DFT results

When Li2MgNpS4 [P2/m] is calculated with r²SCAN, the electric field gradient Vzz at Mg is -0.185 ×10²¹ V/m², the asymmetry parameter η of the Mg EFG tensor is 0.40, the Mg quadrupolar coupling constant CQ (absolute value) is 0.889 MHz and the frequency of the uppermost Mg NQR line is 0.259 MHz. When La12SnGe4S28 [P1] is calculated with r²SCAN, the electric field gradient Vzz at Sn is 1.71 ×10²¹ V/m² and the asymmetry parameter η of the Sn EFG tensor is 0.31. We ran r²SCAN on SrZn3In9 [C2/m] and found that its electric field gradient Vzz at Sr is 2.73 ×10²¹ V/m², its asymmetry parameter η of the Sr EFG tensor is 0.73, its Sr quadrupolar coupling constant CQ (absolute value) is 20.1 MHz and its frequency of the uppermost Sr NQR line is 3.20 MHz. We ran r²SCAN on La2LuSbO7 [Imma] and found that its electric field gradient Vzz at Lu is 21.7 ×10²¹ V/m², its asymmetry parameter η of the Lu EFG tensor is 0.55, its Lu quadrupolar coupling constant CQ (absolute value) is 1832 MHz, its frequency of the uppermost Lu NQR line is 380 MHz, its electric field gradient Vzz at Sb is 11.3 ×10²¹ V/m² and its asymmetry parameter η of the Sb EFG tensor is 0.30. We ran r2SCAN+U on BaFeCr2O8 [P-1] and found that its electric field gradient Vzz at Cr is 1.84 ×10²¹ V/m², its asymmetry parameter η of the Cr EFG tensor is 0.19, its Cr quadrupolar coupling constant CQ (absolute value) is 6.68 MHz and its frequency of the uppermost Cr NQR line is 3.36 MHz. When NaTlSiO4 [Pnma] is calculated with r²SCAN, the electric field gradient Vzz at Na is 1.18 ×10²¹ V/m², the asymmetry parameter η of the Na EFG tensor is 0.31, the Na quadrupolar coupling constant CQ (absolute value) is 2.98 MHz, the frequency of the uppermost Na NQR line is 1.51 MHz, the electric field gradient Vzz at Tl is 21.6 ×10²¹ V/m² and the asymmetry parameter η of the Tl EFG tensor is 0.62. When CuScSnS3 [Pnma] is calculated with r²SCAN, the electric field gradient Vzz at Cu is -2.00 ×10²¹ V/m², the asymmetry parameter η of the Cu EFG tensor is 0.12, the Cu quadrupolar coupling constant CQ (absolute value) is 10.7 MHz, the frequency of the uppermost Cu NQR line is 5.34 MHz, the electric field gradient Vzz at Sc is 1.12 ×10²¹ V/m² and the asymmetry parameter η of the Sc EFG tensor is 0.48. When La2Rh5P2 [P4/mmm] is calculated with r²SCAN, the electric field gradient Vzz at P is 5.32 ×10²¹ V/m² and the asymmetry parameter η of the P EFG tensor is 0.00. We ran r²SCAN on Pd7GeSb2 [I4/mmm] and found that its electric field gradient Vzz at Ge is -1.34 ×10²¹ V/m², its asymmetry parameter η of the Ge EFG tensor is 0.00, its Ge quadrupolar coupling constant CQ (absolute value) is 6.34 MHz, its frequency of the uppermost Ge NQR line is 1.06 MHz, its electric field gradient Vzz at Sb is -10.5 ×10²¹ V/m² and its asymmetry parameter η of the Sb EFG tensor is 0.00. We ran r²SCAN on CaPdZnGa [R3m] and found that its electric field gradient Vzz at Ca is -2.32 ×10²¹ V/m², its asymmetry parameter η of the Ca EFG tensor is 0.00, its Ca quadrupolar coupling constant CQ (absolute value) is 2.29 MHz, its frequency of the uppermost Ca NQR line is 0.490 MHz, its electric field gradient Vzz at Pd is 10.5 ×10²¹ V/m² and its asymmetry parameter η of the Pd EFG tensor is 0.00. We ran r²SCAN on La2Ni3PdSb4 [P-4m2] and found that its electric field gradient Vzz at La is -0.43 ×10²¹ V/m², its asymmetry parameter η of the La EFG tensor is 0.19, its La quadrupolar coupling constant CQ (absolute value) is 2.13 MHz, its frequency of the uppermost La NQR line is 0.456 MHz, its electric field gradient Vzz at Pd is -0.62 ×10²¹ V/m² and its asymmetry parameter η of the Pd EFG tensor is 0.00. When BaCu2AlSe4 [I222] is calculated with r2SCAN+rVV10, the electric field gradient Vzz at Ba is 2.84 ×10²¹ V/m², the asymmetry parameter η of the Ba EFG tensor is 0.08, the Ba quadrupolar coupling constant CQ (absolute value) is 16.2 MHz, the frequency of the uppermost Ba NQR line is 8.11 MHz, the electric field gradient Vzz at Cu is -2.84 ×10²¹ V/m² and the asymmetry parameter η of the Cu EFG tensor is 0.68. We ran r²SCAN on MoAlP [I4mm] and found that its electric field gradient Vzz at Mo is -0.73 ×10²¹ V/m², its asymmetry parameter η of the Mo EFG tensor is 0.00, its Mo quadrupolar coupling constant CQ (absolute value) is 0.388 MHz, its frequency of the uppermost Mo NQR line is 0.116 MHz, its electric field gradient Vzz at Al is -2.36 ×10²¹ V/m² and its asymmetry parameter η of the Al EFG tensor is 0.00. We ran r²SCAN on Ni3Cu4Ge2 [P-62m] and found that its electric field gradient Vzz at Ni is 3.28 ×10²¹ V/m², its asymmetry parameter η of the Ni EFG tensor is 0.74, its Ni quadrupolar coupling constant CQ (absolute value) is 12.8 MHz, its frequency of the uppermost Ni NQR line is 6.98 MHz, its electric field gradient Vzz at Ge is 8.03 ×10²¹ V/m² and its asymmetry parameter η of the Ge EFG tensor is 0.00. When SrPbGeO4 [P212121] is calculated with r²SCAN, the electric field gradient Vzz at Ge is -4.26 ×10²¹ V/m², the asymmetry parameter η of the Ge EFG tensor is 0.98, the Ge quadrupolar coupling constant CQ (absolute value) is 20.2 MHz and the frequency of the uppermost Ge NQR line is 3.09 MHz. We ran r²SCAN on CeCdAsN [P4/nmm] and found that its electric field gradient Vzz at N is 0.58 ×10²¹ V/m², its asymmetry parameter η of the N EFG tensor is 0.00, its N quadrupolar coupling constant CQ (absolute value) is 0.286 MHz and its frequency of the uppermost N NQR line is 0.214 MHz. We ran r2SCAN+U+rVV10 on MgV8O20 [Pm] and found that its electric field gradient Vzz at Mg is 1.47 ×10²¹ V/m², its asymmetry parameter η of the Mg EFG tensor is 0.64, its Mg quadrupolar coupling constant CQ (absolute value) is 7.06 MHz and its frequency of the uppermost Mg NQR line is 1.98 MHz. When RbCa2PuCl8 [P2/m] is calculated with r2SCAN+U, the electric field gradient Vzz at Rb is -2.24 ×10²¹ V/m², the asymmetry parameter η of the Rb EFG tensor is 0.87, the Rb quadrupolar coupling constant CQ (absolute value) is 7.21 MHz, the frequency of the uppermost Rb NQR line is 4.04 MHz, the electric field gradient Vzz at Ca is 1.44 ×10²¹ V/m² and the asymmetry parameter η of the Ca EFG tensor is 0.57. We ran r²SCAN on Y3Mg3RhCuAu [P-6] and found that its electric field gradient Vzz at Rh is 11.0 ×10²¹ V/m², its asymmetry parameter η of the Rh EFG tensor is 0.00, its electric field gradient Vzz at Cu is 0.77 ×10²¹ V/m², its asymmetry parameter η of the Cu EFG tensor is 0.00, its Cu quadrupolar coupling constant CQ (absolute value) is 4.10 MHz and its frequency of the uppermost Cu NQR line is 2.05 MHz. When SrScOsO6 [P312] is calculated with r²SCAN, the electric field gradient Vzz at Sr is -3.31 ×10²¹ V/m², the asymmetry parameter η of the Sr EFG tensor is 0.04, the Sr quadrupolar coupling constant CQ (absolute value) is 24.4 MHz, the frequency of the uppermost Sr NQR line is 4.06 MHz, the electric field gradient Vzz at Sc is 2.02 ×10²¹ V/m² and the asymmetry parameter η of the Sc EFG tensor is 0.94. We ran r²SCAN on La2Ir4InSn3 [P-4m2] and found that its electric field gradient Vzz at La is 5.84 ×10²¹ V/m², its asymmetry parameter η of the La EFG tensor is 0.02, its La quadrupolar coupling constant CQ (absolute value) is 29.1 MHz, its frequency of the uppermost La NQR line is 6.24 MHz, its electric field gradient Vzz at In is -4.24 ×10²¹ V/m² and its asymmetry parameter η of the In EFG tensor is 0.00. We ran r²SCAN on V12GaSn3 [Pmmm] and found that its electric field gradient Vzz at Ga is -1.54 ×10²¹ V/m², its asymmetry parameter η of the Ga EFG tensor is 0.65, its Ga quadrupolar coupling constant CQ (absolute value) is 6.38 MHz and its frequency of the uppermost Ga NQR line is 3.41 MHz. We ran r2SCAN+U on Ba7Ca2Mn3V2O20 [R-3m] and found that its electric field gradient Vzz at Ca is -0.76 ×10²¹ V/m², its asymmetry parameter η of the Ca EFG tensor is 0.01, its Ca quadrupolar coupling constant CQ (absolute value) is 0.749 MHz, its frequency of the uppermost Ca NQR line is 0.160 MHz, its electric field gradient Vzz at V is -1.66 ×10²¹ V/m² and its asymmetry parameter η of the V EFG tensor is 0.00. We ran r²SCAN on LiHgPO4 [P-421m] and found that its electric field gradient Vzz at Li is 0.049 ×10²¹ V/m², its asymmetry parameter η of the Li EFG tensor is 0.00, its Li quadrupolar coupling constant CQ (absolute value) is 0.048 MHz, its frequency of the uppermost Li NQR line is 0.024 MHz, its electric field gradient Vzz at P is 1.69 ×10²¹ V/m² and its asymmetry parameter η of the P EFG tensor is 0.92. We ran r2SCAN+rVV10 on PbCeAg2Cl8 [P2/m] and found that its electric field gradient Vzz at Ag is 3.38 ×10²¹ V/m², its asymmetry parameter η of the Ag EFG tensor is 0.42, its electric field gradient Vzz at Pb is -26.9 ×10²¹ V/m² and its asymmetry parameter η of the Pb EFG tensor is 0.42. We ran r²SCAN on Mg4Rh3Pt [I4/mmm] and found that its electric field gradient Vzz at Mg is 0.01 ×10²¹ V/m². We ran r²SCAN on Na5CoO2S [P4/mmm] and found that its electric field gradient Vzz at Co is 6.63 ×10²¹ V/m², its asymmetry parameter η of the Co EFG tensor is 0.00, its Co quadrupolar coupling constant CQ (absolute value) is 67.3 MHz, its frequency of the uppermost Co NQR line is 14.4 MHz, its electric field gradient Vzz at O is 0.71 ×10²¹ V/m² and its asymmetry parameter η of the O EFG tensor is 0.00. We ran r2SCAN+U on CsTl2Cu2F7 [I4/mmm] and found that its electric field gradient Vzz at Cs is -0.81 ×10²¹ V/m², its asymmetry parameter η of the Cs EFG tensor is 0.00, its Cs quadrupolar coupling constant CQ (absolute value) is 0.067 MHz, its frequency of the uppermost Cs NQR line is 0.014 MHz, its electric field gradient Vzz at Tl is -1.18 ×10²¹ V/m² and its asymmetry parameter η of the Tl EFG tensor is 0.00. When Sc2Cu4Ga3 [Cmce] is calculated with r²SCAN, the electric field gradient Vzz at Sc is 2.12 ×10²¹ V/m², the asymmetry parameter η of the Sc EFG tensor is 0.45, the Sc quadrupolar coupling constant CQ (absolute value) is 11.3 MHz and the frequency of the uppermost Sc NQR line is 2.37 MHz. We ran r2SCAN+U on FeSnF6 [P-1] and found that its electric field gradient Vzz at Fe is 20.4 ×10²¹ V/m², its asymmetry parameter η of the Fe EFG tensor is 0.05, its electric field gradient Vzz at Sn is 2.29 ×10²¹ V/m² and its asymmetry parameter η of the Sn EFG tensor is 0.87. When Na3Mn2PaTe6 [C2/m] is calculated with r2SCAN+rVV10, the electric field gradient Vzz at Mn is 0.148 ×10²¹ V/m², the asymmetry parameter η of the Mn EFG tensor is 0.47, the Mn quadrupolar coupling constant CQ (absolute value) is 1.18 MHz and the frequency of the uppermost Mn NQR line is 0.340 MHz. We ran r²SCAN on Ta2Nb3B6 [Cmmm] and found that its electric field gradient Vzz at Ta is 5.76 ×10²¹ V/m², its asymmetry parameter η of the Ta EFG tensor is 0.10, its Ta quadrupolar coupling constant CQ (absolute value) is 442 MHz and its frequency of the uppermost Ta NQR line is 94.5 MHz.